DFT results

Q: What does r²SCAN give for SrPdZn11 (C2/m, no. 12)?
A: The volume is 16 Å³/atom.

Q: What does r²SCAN give for SrCu2BS4 (I-42m, no. 121)?
A: The site moments (Cu) is 0.10 μB.